Calculated properties

We ran PET-MAD-S 1.6 (machine-learned potential) on hexagonal TiPdSi (P6̄2m, hexagonal) and found that its lowest zone-center optical phonon frequency (negative if imaginary) is 116.9 cm-1.

When hexagonal PtPd₅ (P6̄m2, hexagonal) is calculated with PBEsol, the lowest zone-center optical phonon frequency (negative if imaginary) is 31.39 cm-1.

We ran PET-OMat-S (machine-learned potential) on La3FeAl3Si2 (P-62m) and found that its lowest zone-center optical phonon frequency (negative if imaginary) is 99.00 cm-1.

We ran PBEsol on trigonal CaSn₂Te₃ (P3̄m1, trigonal) and found that its lowest zone-center optical phonon frequency (negative if imaginary) is 54.17 cm-1.

We ran PET-OMat-S (machine-learned potential) on tetragonal Pd₃Al (I4/mcm, tetragonal) and found that its lowest zone-center optical phonon frequency (negative if imaginary) is 60.75 cm-1.

When Zr6VGa2 (P-62m) is calculated with MACE-MPA-0 (machine-learned potential), the lowest zone-center optical phonon frequency (negative if imaginary) is 69.53 cm-1.

We ran PBEsol on hexagonal Y₃PtZn₃Si₂ (P6̄2m, hexagonal) and found that its lowest zone-center optical phonon frequency (negative if imaginary) is 99.76 cm-1.

We ran MACE-MPA-0 (machine-learned potential) on hexagonal InAu₂Sb (P6̄m2, hexagonal) and found that its lowest zone-center optical phonon frequency (negative if imaginary) is 42.78 cm-1.

When trigonal RbSnInCl₆ (P312, trigonal) is calculated with PBEsol, the lowest zone-center optical phonon frequency (negative if imaginary) is -28.11 cm-1.

We ran PET-OMat-S (machine-learned potential) on trigonal Ba₂In₆Sn (P3̄m1, trigonal) and found that its lowest zone-center optical phonon frequency (negative if imaginary) is 35.73 cm-1.

When rhombohedral CoNiCu₂ (R3m, rhombohedral) is calculated with PET-OMat-S (machine-learned potential), the lowest zone-center optical phonon frequency (negative if imaginary) is 87.61 cm-1.

We ran PBEsol on orthorhombic Ni₂CuAl₄ (Amm2, orthorhombic) and found that its lowest zone-center optical phonon frequency (negative if imaginary) is 72.96 cm-1.

When orthorhombic CuMoO₄ (Cmcm, orthorhombic) is calculated with PET-OMat-S (machine-learned potential), the lowest zone-center optical phonon frequency (negative if imaginary) is 47.51 cm-1.

We ran MACE-MPA-0 (machine-learned potential) on tetragonal Nb₄AlB (P4/mcc, tetragonal) and found that its lowest zone-center optical phonon frequency (negative if imaginary) is 46.43 cm-1.

We ran PET-MAD-S 1.6 (machine-learned potential) on hexagonal TaZn₃ (P6₃/mmc, hexagonal) and found that its lowest zone-center optical phonon frequency (negative if imaginary) is 51.16 cm-1.

When VCr2Pt8 (Immm) is calculated with MACE-MPA-0 (machine-learned potential), the lowest zone-center optical phonon frequency (negative if imaginary) is 56.36 cm-1.

We ran PET-OMAD-S (machine-learned potential) on hexagonal WMo₃Ru₄ (P6̄m2, hexagonal) and found that its lowest zone-center optical phonon frequency (negative if imaginary) is 46.40 cm-1.

When rhombohedral Co₂NiCu (R3m, rhombohedral) is calculated with PBEsol, the lowest zone-center optical phonon frequency (negative if imaginary) is 98.85 cm-1.

When ScAsS (P4/nmm) is calculated with PET-OMat-S (machine-learned potential), the lowest zone-center optical phonon frequency (negative if imaginary) is 81.81 cm-1.

We ran PBEsol on tetragonal CuHfP₂ (P4/nmm, tetragonal) and found that its lowest zone-center optical phonon frequency (negative if imaginary) is 70.40 cm-1.

When rhombohedral HfSHBr (R3m, rhombohedral) is calculated with rev-vdW-DF2, the lowest zone-center optical phonon frequency (negative if imaginary) is 126.5 cm-1.

We ran PET-OMat-S (machine-learned potential) on Ti5GaSb2 (I4/mcm) and found that its lowest zone-center optical phonon frequency (negative if imaginary) is 78.88 cm-1.

We ran PBEsol on rhombohedral Mg₂Pb₃S₃Se₂ (R3m, rhombohedral) and found that its lowest zone-center optical phonon frequency (negative if imaginary) is 36.55 cm-1.

When YPt2GaGe (P4/nmm) is calculated with PBEsol, the lowest zone-center optical phonon frequency (negative if imaginary) is 44.73 cm-1.